Simulation summary

ZrScAs2 (R-3m) by r²SCAN → density 5.84 g/cm³, energy above competing phases 14 meV/atom, cohesive energy 5.32 eV/atom, states at Fermi level 0.43 per eV per atom
CaCd3Se4 (P-43m) by r²SCAN → electronic permittivity by r2SCAN 5.55